DFT results

compound & symmetry & system & theory & electron affinity (EA) [eV] \\
\hline
monoclinic La2Ti2O7(110) & #12 & thickness t = 17.3 Å & PBEsol & 2.36 \\
Cd2Zn3S2Se3 & Imm2 & (100) surface, 6.0 Å film & HSE06 & 3.61 \\
orthorhombic TlCdBr3(001) & #62 & thickness t = 7.6 Å & HISS & 2.69 \\
Hf2PtSe3Te3 & - & substitutional S on the Se site (site 2 of 3) in a sheet, 1-in-9 replacement & HSE06 & 4.29 \\